Computed values

According to DFT-r2SCAN, an O atom (bonded to 3 Ga; 3.87 Å from the defect) at interstitial H (charge +1; as a hydroxyl; nearest metals Ga at 2.4 Å, Ga at 2.7 Å, In at 2.7 Å, Zn at 2.8 Å and Ga at 2.9 Å) in amorphous indium gallium zinc oxide with an atomic ratio of In:Ga:Zn = 2:3:1 (remark: such values missed their lab check; a learned potential made the glass) has an oxygen-17 quadrupolar coupling C_Q of 5.00 MHz and an electric-field-gradient (EFG) asymmetry η of 0.60.
At the HSE06 on r2SCAN geometries level, an O atom (bonded to 1 Ga and 2 Zn; 3.85 Å from the defect) at interstitial H (charge +1; as a hydroxyl; nearest metals Zn at 2.3 Å, Zn at 2.5 Å, In at 2.7 Å, Ga at 2.9 Å and Ga at 3.0 Å) in amorphous indium gallium zinc oxide with an atomic ratio of In:Ga:Zn = 2:2:1 (remark: such values missed their lab check; a learned potential made the glass; includes a lasting rearrangement of the glass) shows an oxygen-17 quadrupolar coupling C_Q of 2.82 MHz.
At the LAK on r2SCAN geometries level, an O atom (bonded to 4 In; 3.34 Å from the defect) at interstitial H (charge +1; as a hydroxyl; nearest metals Zn at 2.5 Å, In at 2.6 Å, Ga at 2.6 Å, In at 2.7 Å and In at 3.0 Å) in amorphous indium gallium zinc oxide with an atomic ratio of In:Ga:Zn = 4:1:1 (remark: such values missed their lab check; a learned potential made the glass) shows an oxygen-17 quadrupolar coupling C_Q of -2.39 MHz.
At the HSE06 on r2SCAN geometries level, an O atom (bonded to 1 In and 2 Ga; 2.64 Å from the defect) at interstitial H (charge -1; as a hydroxyl; nearest metals Ga at 2.5 Å, Ga at 2.6 Å, In at 2.7 Å, In at 2.7 Å and In at 2.8 Å) in amorphous indium gallium zinc oxide with an atomic ratio of In:Ga:Zn = 2:1:1 (remark: such values missed their lab check; a learned potential made the glass; metals trap two of the electrons, and in HSE06 such forms are almost never as stable as charge +1; includes a lasting rearrangement of the glass) shows an oxygen-17 quadrupolar coupling C_Q of 4.83 MHz.